DFT results

Formula & Space group & System & Method & Result \\
\hline
G-phase Ta6Co16Si7 (1 1 0) & - & 2 Co termination above 2 Ta & r²SCAN & work function φ 4.54 eV \\
Al2AsP & I-42d & (001) surface, ending in half a plane of Al over AsP & r²SCAN & out-of-plane displacement of outer aluminum atoms (positive away from the slab centre) -1.32 Å \\